r2SCAN-L predicts that Cs2ZnCl2Br2 (I4/mmm) (remark: doubtful) has a harmonic average of the effective mass of holes over crystal directions of 2.220 mₑ.
DFT-PBEsol predicts that CsAsSTe (R3m) (remark: doubtful) has a harmonic average of the effective mass of holes over crystal directions of 0.463 mₑ.
r2SCAN+D3(BJ) predicts that SrCO3 (Imm2) (remark: doubtful) has a harmonic average of the effective mass of holes over crystal directions of 3.826 mₑ.
BEEF-vdW predicts that Cu4HfTe4 (I-42m) has a harmonic average of the effective mass of holes over crystal directions of 0.544 mₑ.
DFT-PBEsol gives BeMg2CdTe4 (Cm) a harmonic average of the effective mass of holes over crystal directions of 0.324 mₑ, a polycrystalline shear modulus in the Voigt-Reuss-Hill approximation of 15.66 GPa, a Young's modulus E in the Hill approximation of 41.74 GPa, a largest normal-mode wavenumber at the simulation cell's Brillouin-zone center of 435.5 cm-1, an energy relative to the composition-weighted average of BeCd3Te4 and BeMg3Te4 in their Cm forms of 1.450 meV atom⁻¹ and a ν_H of 0.332.
PBEsol+SOC gives MgSnS2 (P3m1) a harmonic average of the effective mass of holes over crystal directions of 0.721 mₑ.
TASK gives Sr2PtSe (R-3m) (remark: doubtful) a harmonic average of the effective mass of holes over crystal directions of 0.502 mₑ.
DFT (r2SCAN) gives ScGaAl2N4 (Cm) a harmonic average of the effective mass of holes over crystal directions of 2.186 mₑ, a polycrystalline shear modulus in the Voigt-Reuss-Hill approximation of 86.08 GPa, a Young's modulus E in the Hill approximation of 223.6 GPa, a ν_H of 0.299 and a longitudinal acoustic velocity (polycrystalline average) of 8.655 km/s.
mTASK predicts that ZnHfN2 (I-42d) (remark: doubtful) has a harmonic average of the effective mass of holes over crystal directions of 1.036 mₑ.
mBJ predicts that Ba4S3Se (Pm-3m) has a harmonic average of the effective mass of holes over crystal directions of 0.714 mₑ.
DFT (r2SCAN) gives Li2TlBiO4 (I-42m) a harmonic average of the effective mass of holes over crystal directions of 0.914 mₑ.
EV93 gives Cs5CuSb2 (R-3m) a harmonic average of the effective mass of holes over crystal directions of 0.993 mₑ.
DFT (r2SCAN) gives Rb2NaRhI6 (P-3m1) a harmonic average of the effective mass of holes over crystal directions of 1.116 mₑ and a largest normal-mode wavenumber at the simulation cell's Brillouin-zone center of 198.0 cm-1.
revTPSS predicts that Mg3Zn2O5 (R-3m) has a harmonic average of the effective mass of holes over crystal directions of 1.068 mₑ.
hybrid DFT (HSE06) predicts that CeSnO4 (P4/nmm) (2 + 2 superlattice) has a harmonic average of the effective mass of holes over crystal directions of 1.223 mₑ.
TASK gives NaIrSe2 (P-3m1) a harmonic average of the effective mass of holes over crystal directions of 0.899 mₑ.
DFT-PBEsol gives SrSnNb2O8 (C2/m) (remark: doubtful) a harmonic average of the effective mass of holes over crystal directions of 1.690 mₑ.
WC predicts that KLaSeTe (R3m) has a harmonic average of the effective mass of holes over crystal directions of 0.569 mₑ.
vdW-DF3-opt1 predicts that LaTlS2 (R-3m) has a harmonic average of the effective mass of holes over crystal directions of 0.394 mₑ.
DFT-PBEsol gives GaAlPSb (P-4m2) a harmonic average of the effective mass of holes over crystal directions of 0.149 mₑ, a polycrystalline shear modulus in the Voigt-Reuss-Hill approximation of 37.21 GPa, a Young's modulus E in the Hill approximation of 93.97 GPa, an elastic stiffness coefficient c11 of 123.8 GPa and an elastic stiffness coefficient c12 of 25.97 GPa.
DFT (r2SCAN) predicts that Cu2InGaO4 (P-6m2) (remark: doubtful: two programs disagree under PBEsol) has a harmonic average of the effective mass of holes over crystal directions of 3.188 mₑ.
vdW-DF3-opt2 gives PtS2Cl2 (C2/m) (remark: doubtful) a harmonic average of the effective mass of holes over crystal directions of 0.940 mₑ.
mTASK predicts that BaBi2B2O7 (R32) has a harmonic average of the effective mass of holes over crystal directions of 1.211 mₑ.
DFT (r2SCAN) gives Li3YAs2 (P-3m1) a harmonic average of the effective mass of holes over crystal directions of 0.286 mₑ.
vdW-DF-cx gives K2LiSb (F-43m) a harmonic average of the effective mass of holes over crystal directions of 0.386 mₑ.
hybrid DFT (HSE06) gives In2AlGaSe4 (P1) a harmonic average of the effective mass of holes over crystal directions of 0.361 mₑ and an energy relative to the composition-weighted average of InAlSe2 and InGaSe2 in their P-1 forms of 1.295 meV atom⁻¹.
r2SCAN+D3(BJ) gives SrGaTaS5 (C2/c) a harmonic average of the effective mass of holes over crystal directions of 0.291 mₑ.
DFT (r2SCAN) predicts that Lu2ZnTiO6 (R-3) has a harmonic average of the effective mass of holes over crystal directions of 1.058 mₑ.
DFT (r2SCAN) predicts that Li2Ga2Se3S (C2) has a harmonic average of the effective mass of holes over crystal directions of 0.528 mₑ, a largest normal-mode wavenumber at the simulation cell's Brillouin-zone center of 363.9 cm-1 and an energy relative to the composition-weighted average of LiGaS2 and LiGaSe2 in their I-42d forms of 3.115 meV atom⁻¹.
DFT (r2SCAN) predicts that BaAg2HfSe4 (I222) has a harmonic average of the effective mass of holes over crystal directions of 0.366 mₑ, a polycrystalline shear modulus in the Voigt-Reuss-Hill approximation of 11.04 GPa, a Young's modulus E in the Hill approximation of 29.76 GPa, a ν_H of 0.348, a longitudinal acoustic velocity (polycrystalline average) of 2.767 km/s and a polycrystalline transverse sound velocity of 1.337 km/s.
DFT (LDA) predicts that K2TeO4 (I-42m) (remark: doubtful) has a harmonic average of the effective mass of holes over crystal directions of 8.451 mₑ.
DFT (r2SCAN) gives BeCa2O3 (Imm2) (remark: doubtful) a harmonic average of the effective mass of holes over crystal directions of 5.388 mₑ.